{"compound": "monoclinic Br2H2O2PbSr", "space_group": "Cm", "system": "(010) slab, 10.1 Å slab", "method": "DFT (PBEsol)", "electron affinity (EA) [eV]": 2.41}
{"compound": "In5Cl3I2", "space_group": "C2/m", "system": "(100) surface, 12.7 Å film", "method": "r2SCAN meta-GGA", "electron affinity (EA) [eV]": 3.13}